DFT results

CaAg$_2$Sn [Pmmn, no. 59]; r2SCAN meta-GGA; field gradient Vzz (Sn): -7.96 ×10²¹ V/m²; field gradient's asymmetry (Sn): 0.23